Calculated properties

amorphous InGaZnO4, O atom (bonded to 1 In and 3 Ga; 2.62 Å from the defect) at an O vacancy holding two H (charge +2; as one H on metal and a hydroxyl; the missing O was bonded to 2 In, 1 Ga and 1 Zn; nearest metals In at 2.0 Å, Zn at 2.1 Å, Ga at 2.3 Å, In at 2.8 Å and Zn at 3.2 Å) by HSE06 on r²SCAN geometries (remark: such values missed their lab check; a learned potential made the glass) -> quadrupole coupling C_Q of ¹⁷O 2.66 MHz